CaLaCu4 in Immm; r²SCAN; resistivity at 300 K of a square wire 8 nm wide in r2SCAN, with any correction for spin-orbit coupling: 31.1 μΩ cm; Drude lifetime of the electrons at 300 K in r2SCAN, with any correction for spin-orbit coupling: 9.4 fs; phonon-limited resistivity at 77 K by Ziman's formula in r2SCAN, with any correction for spin-orbit coupling: 5.38 μΩ cm; plasma energy in r2SCAN, with any correction for spin-orbit coupling: 4.44 eV; rise of the phonon-limited resistivity with temperature at 300 K in r2SCAN, with any correction for spin-orbit coupling: 0.346 % per K; ratio of the highest to the lowest resistivity by direction in r2SCAN, with any correction for spin-orbit coupling: 1.90
Pt3Te2 in R32; Eliashberg theory (on r2SCAN's linear response, with PBEsol's spin-orbit correction); Sommerfeld coefficient γ in r2SCAN, with any correction for spin-orbit coupling: 5.07 mJ/(mol K²); superconducting temperature by anisotropic Eliashberg theory in r2SCAN, with any correction for spin-orbit coupling: 0.0 K; electron-phonon coupling λ: 0.28; superconducting temperature by isotropic Eliashberg theory: 0.0 K; product of λ and the phonons' mean square energy in r2SCAN, with any correction for spin-orbit coupling: 51 meV²; logarithmic mean energy of the phonons that couple in r2SCAN, with any correction for spin-orbit coupling: 10.8 meV
ReBe2 in P63/mmc, (11-20) surface; r²SCAN; work function: 5.08 eV
BaCdGa4O8 in Imm2; HSEsol; volume: 13.3 Å³/atom
Sc5Sb4S in C2/m; r²SCAN; volume: 23.8 Å³/atom
HfTi5N4 in C2/m; r²SCAN; energy of formation: -1.60 eV/atom
ScRuZn2 in Fm-3m; r²SCAN; volume: 15.1 Å³/atom
silicon monoselenide in P2_1/c; r2SCAN+rVV10; bulk modulus: 28 GPa
SrTa8O14 in Pbam; r²SCAN; lattice thermal conductivity in its best direction at 300 K by the Boltzmann equation in r2SCAN: 7.30 W/(m K)
Hf3ZnN in Pm-3m; r2SCAN+rVV10; spin polarisation of the current, negative for the minority spin: 0.00 %; root-mean-square Fermi velocity: 4.82 10⁵ m/s; lowest plasma frequency of any direction: 4.03 eV; resistivity times mean free path: 14.8 10⁻¹⁶ Ω m²; resistivity times mean free path, along the best axis: 14.8 10⁻¹⁶ Ω m²; resistivity times mean free path, along the worst axis: 14.8 10⁻¹⁶ Ω m²
HfTa3N4 in Pm-3m; r²SCAN; width of the hyperbolic range of photon energy: 0.00 eV; chroma C*: 5; lightness L*: 96; redness a*: -1; yellowness b*: 5; least plasma energy over polarisations: 9.99 eV
ZnAlAsSe in Pmn2_1, bands: hse06, direction: fastest, kelvin: 300, field: 100, length: 50, height: 0.28; ensemble Monte Carlo (on r2SCAN's valleys corrected by HSE06, with an input set by hand) (remark: with an input chosen by hand); maximum drift velocity of electrons: 1.46 10⁷ cm/s; field at which electrons reach 90% of their maximum velocity: 16 kV/cm; fall of the electrons' velocity between the field of its maximum and twice that field: 15 %; drift velocity of electrons at 100 kV/cm: 1.10 10⁷ cm/s; mean energy of electrons at 100 kV/cm: 0.496 eV; mean velocity of electrons over their first 50 nm at 100 kV/cm: 3.11 10⁷ cm/s
Cu6Zn3Sn3Se4S8 in Cm; r²SCAN; volume: 20.9 Å³/atom
zinc aluminate spinel in Fd-3m; r2SCANh; net moment: 0.00 μB/atom
SrGaSn(0001) surface in P6_3/mmc; r²SCAN; surface energy: 0.80 J/m2
LaI2Br in Cmcm; HSE06+D3; energy of formation: -1.92 eV/atom